Simulation summary

DFT (r2SCAN) gives TiWAl6 (space group C2/m) (-0.5% uniaxial strain along [100]) a calculated band gap of 0.00 eV.
DFT (r2SCAN) gives VMo3 (space group Fm-3m) (at 7.5 GPa) a R at 589 nm of 60.05 % and a n(193 nm) of 0.940.